First-principles data

| crystal | symmetry | case | theory | remark | result |
|---|---|---|---|---|---|
| Mg2Al7 | P-31m | - | DFT (r2SCAN) | - | mean atomic volume 17 Å³/atom |
| La3O12Sc5 | No. 230 | gold substituting for scandium | the study of a defect (r²SCAN, against HSE06's band edges, with one trapped carrier's self-interaction removed) | - | formation energy of the defect with the Fermi level at mid-gap, under growth conditions that favour it 1.58 eV |
| (11-22) BCeCo4 surface | No. 191 | - | DFT (r2SCAN) | - | work function φ 3.6 eV |
| CLa2Ni2Si2 | No. 12 | - | DFT (r2SCAN) | - | E_f -0.6 eV/atom |
| (10-11) skutterudite Ir2Se3Sn3 surface | - | - | r²SCAN+rVV10 | - | surface energy 1.1 J/m2 |
| (201) Hf2Si2Zr surface | No. 127 | - | DFT (r2SCAN) | - | work function φ 4.1 eV |
| Ca3Cl8In2 | No. 12 | - | r²SCAN+rVV10 | - | D_calc 2.57 g/cm³; energy relative to the most stable decomposition products 49 meV/atom; cohesive energy (E_coh) 3.93 eV/atom |
| Ag5S4Sb | No. 36 | - | DFT (r2SCAN) | - | magnetization M 0.0 μB/atom |
| Ti6AuSn | Pm-3 | (211) surface | DFT (r2SCAN) | - | work function φ 3.7 eV |
| In5SnSb3Te | P1 | (2-10) surface | DFT (r2SCAN) | - | surface energy 0.4 J/m2 |
| Al3Mn4 | No. 12 | - | DFT (r2SCAN) | - | E_f -0.2 eV/atom |
| YCl2 | R3m | - | r²SCAN+D4 | the magnetic order is undecided | magnetization M 0.3 μB/atom |
| InMg7O16V8 | No. 2 | - | hybrid DFT (HSE06) | - | calculated electronic band gap 1.1 eV |
| HgLi2SnTe4 | No. 121 | - | hybrid DFT (HSE06) | - | calculated direct band gap 1.27 eV; calculated fundamental gap including spin–orbit effects 0.98 eV |
| Sc2SeTe | No. 160 | - | r²SCAN, at 300 K with vibrations | - | mean atomic volume at room temperature (r²SCAN, lattice vibrations included) 22.98 Å³/atom |
| Pd2Se3 | Pmmn | - | hybrid DFT (HSE06) | - | calculated electronic band gap 0.9 eV |